First-principles data

crystal  space group  method  result
rhombohedral SmFe3B4O12  #155  r2SCAN+U  average volume of samarium atoms by Bader partitioning 15.4 Å³; average volume of iron atoms by Bader partitioning 7.6 Å³; average volume of boron atoms by Bader partitioning 1.5 Å³; average volume of oxygen atoms by Bader partitioning 13.2 Å³
tetragonal Pd5Ca2Sb2  #123  DFT (r2SCAN)  average volume of calcium atoms by Bader partitioning 13.8 Å³; average volume of palladium atoms by Bader partitioning 21.4 Å³; average volume of antimony atoms by Bader partitioning 24.9 Å³
monoclinic PdLiNaF5  #15  DFT (r2SCAN)  average volume of sodium atoms by Bader partitioning 9.5 Å³; average volume of lithium atoms by Bader partitioning 3.0 Å³; average volume of palladium atoms by Bader partitioning 12.2 Å³; average volume of fluorine atoms by Bader partitioning 16.4 Å³
rhombohedral V3SnBr8  #166  r2SCAN+U+rVV10  average volume of tin atoms by Bader partitioning 21.8 Å³; average volume of vanadium atoms by Bader partitioning 12.7 Å³; average volume of bromine atoms by Bader partitioning 34.3 Å³
monoclinic Pt2Rh3Mo4  #12  DFT (r2SCAN)  average volume of molybdenum atoms by Bader partitioning 13.2 Å³; average volume of rhodium atoms by Bader partitioning 15.0 Å³; average volume of platinum atoms by Bader partitioning 17.3 Å³
monoclinic UIn2Br6  #14  r2SCAN+U  average volume of indium atoms by Bader partitioning 32.3 Å³; average volume of uranium atoms by Bader partitioning 20.1 Å³; average volume of bromine atoms by Bader partitioning 40.6 Å³
Ni3CuZn2  P4/mmm  DFT (r2SCAN)  average volume of nickel atoms by Bader partitioning 11.7 Å³; average volume of copper atoms by Bader partitioning 11.0 Å³; average volume of zinc atoms by Bader partitioning 11.0 Å³
tetragonal Zn4MoHf5  #123  DFT (r2SCAN)  average volume of hafnium atoms by Bader partitioning 16.3 Å³; average volume of molybdenum atoms by Bader partitioning 21.6 Å³; average volume of zinc atoms by Bader partitioning 19.0 Å³
Ac6CrSi2S14  P1  r2SCAN+rVV10  average volume of chromium atoms by Bader partitioning 12.2 Å³; average volume of actinium atoms by Bader partitioning 24.0 Å³; average volume of silicon atoms by Bader partitioning 5.5 Å³; average volume of sulfur atoms by Bader partitioning 29.1 Å³
calcite LuBO3  #167  DFT (r2SCAN)  average volume of lutetium atoms by Bader partitioning 11.9 Å³; average volume of boron atoms by Bader partitioning 1.5 Å³; average volume of oxygen atoms by Bader partitioning 14.3 Å³
tetragonal PtFe2CrN  #123  DFT (r2SCAN)  average volume of chromium atoms by Bader partitioning 9.4 Å³; average volume of iron atoms by Bader partitioning 9.8 Å³; average volume of platinum atoms by Bader partitioning 21.4 Å³; average volume of nitrogen atoms by Bader partitioning 8.8 Å³
orthorhombic Sn6MgSr  #38  DFT (r2SCAN)  average volume of strontium atoms by Bader partitioning 20.9 Å³; average volume of magnesium atoms by Bader partitioning 9.0 Å³; average volume of tin atoms by Bader partitioning 33.6 Å³